| Compound | Space group | Case | Functional | Energy relative to the unstrained cell [meV/atom] | Uniaxial stress, positive in tension [GPa] |
|---|---|---|---|---|---|
| monoclinic Bi1 K2 S4 Y1 | P2/m, monoclinic | +2.25% uniaxial strain along [100] | r²SCAN | 3.150 | 1.701 |